At the DFT (PBEsol) level, a substitutional selenium impurity at the oxygen site (4-fold site) in IrNi2AgO6 (R3) (1 out of 24) shows a length of lattice vector a of 5.135 Å, a cell parameter along the c axis of 15.30 Å and a change in cell volume per atom of 8.169 %. According to hybrid DFT (HSE06), the (010) face of Cd3Se2Te (Fdd2) (slab thickness = 13.2 Å) has a calculated lowest direct bandgap of 1.946 eV. According to r2SCAN+rVV10, Mo substituting for Ge in Fe2CoGe (F-43m) (25% Mo) has a near-Fermi-level density of states (DOS, window half-width ≈ 0.4 eV) of 0.495 states/eV per atom, a spin polarisation in the vicinity of the Fermi level of 5.32 %, a total spin moment per cell of 22.09 Bohr magnetons and a maximum site-projected spin moment of 2.962 Bohr magnetons. At the DFT (r2SCAN) level, LaRh2B2N (I4/mmm) shows a length of lattice vector a of 3.901 Å, a cell parameter along the c axis of 9.923 Å, a ρ of 8.364 g/cm3, a mean distance to the closest neighbouring atom of 1.922 Å and a smallest interatomic separation of 1.456 Å. According to hybrid DFT (HSE06), the (010) face of Ti2Ta4Nb (P-1) (slab thickness = 18.3 Å) (remark: doubtful: it includes the strain energy of another functional's geometry) has a surface energy γ of 2.58 J m⁻². According to r2SCAN+D3(BJ), a substitutional silicon impurity at the arsenic site (site 2 of 6) in In6GaAs6Sb (Cm) (1 out of 18) has a calculated gap between the highest occupied and lowest unoccupied levels of 0.000 eV. According to DFT (r2SCAN), Cr3Pt2Au3 (Cmmm) (remark: not the ground state) has a ρ of 14.70 g/cm3, a mean distance to the closest neighbouring atom of 2.765 Å, a length of lattice vector a of 7.608 Å, a b-axis lattice constant of 8.217 Å, a cell parameter along the c axis of 4.110 Å and an average nearest-neighbor distance around Pt (CN = 12) of 2.837 Å. At the MACE-MPA-0 (machine-learned potential) level, a neutral tantalum vacancy defect in TaNb6In (Pm-3) (32-atom supercell, elemental reference states) shows a formation energy of 2.77 eV.